With r²SCAN+rVV10, we obtain for AgAs3Sn2 (Cc, no. 9) (at 300 K) a frequency at 50% cumulative lattice thermal conductivity for 100 nm grains of 39 cm-1 and a frequency at 90% cumulative lattice thermal conductivity for 100 nm grains of 100 cm-1.
With r2SCAN, we obtain for CdSe5Zn4 (I-4m2, no. 119) (at 300 K) a frequency at 50% cumulative lattice thermal conductivity for 100 nm grains of 61 cm-1 and a frequency at 90% cumulative lattice thermal conductivity for 100 nm grains of 117 cm-1.
With r2SCAN, we obtain for AsIrO6Zn (P-31c, no. 163) (at 600 K) a frequency at 50% cumulative lattice thermal conductivity for 100 nm grains of 78 cm-1 and a frequency at 90% cumulative lattice thermal conductivity for 100 nm grains of 266 cm-1.
With r2SCAN, we obtain for BiO6ScSr2 (P21/c, no. 14) (at 600 K) a frequency at 50% cumulative lattice thermal conductivity for 100 nm grains of 61 cm-1 and a frequency at 90% cumulative lattice thermal conductivity for 100 nm grains of 248 cm-1.
With r²SCAN+rVV10, we obtain for P4Sr5 (Cmce, no. 64) (at 300 K) a frequency at 50% cumulative lattice thermal conductivity for 100 nm grains of 50 cm-1 and a frequency at 90% cumulative lattice thermal conductivity for 100 nm grains of 139 cm-1.
Calculations on CdMgSeTe (R3m, no. 160) (at 300 K) with r²SCAN+rVV10 yield a frequency at 50% cumulative lattice thermal conductivity for 100 nm grains of 53 cm-1 and a frequency at 90% cumulative lattice thermal conductivity for 100 nm grains of 99 cm-1.
Calculations on GaSe2 (P-1, no. 2) (at 600 K) with r²SCAN+rVV10 yield a frequency at 50% cumulative lattice thermal conductivity for 100 nm grains of 48 cm-1 and a frequency at 90% cumulative lattice thermal conductivity for 100 nm grains of 113 cm-1.
Calculations on ZnMnIn4S8 (Cm) (at 600 K) with r²SCAN+rVV10 yield a frequency at 50% cumulative lattice thermal conductivity for 100 nm grains of 50 cm-1 and a frequency at 90% cumulative lattice thermal conductivity for 100 nm grains of 94 cm-1.